First-principles data

Formula & Space group & Functional & net magnetic moment μ [μB/atom] \\
\hline
La$_5$ThAlGe$_5$ & P2$_1$/m & DFT-PBEsol & 0.00 \\
NaTiS$_4$ & C2/c & r2SCAN+rVV10 & 0.00 \\
MgSn2O3 & Pnma & DFT-r2SCAN & 0.00 \\
Bi$_2$CdO$_4$ & I4/mmm & DFT-r2SCAN & 0.00 \\
NaLi$_2$NbSi$_4$O$_{12}$ & C2 & DFT-r2SCAN & 0.00 \\
Ba$_5$Sr$_3$Ca$_8$Si$_8$ & P4mm & r2SCAN+rVV10 & 0.00 \\
KCu$_2$NbS$_4$ & Ama2 & DFT-HSE06 & 0.00 \\
Cs4Pt3O3(TeO3)2 & P31m & r2SCAN+rVV10 & 0.00 \\
CsCu$_5$O$_3$ & R$\bar{3}$m & r2SCAN+U+rVV10 & 0.00 \\
Tl$_3$YO$_6$ & Ia$\bar{3}$ & DFT-r2SCAN & 0.00 \\
TiNi & Imma & DFT-r2SCAN & 0.00 \\
CaYSbTe & P4/mmm & r2SCAN+rVV10 & 0.00 \\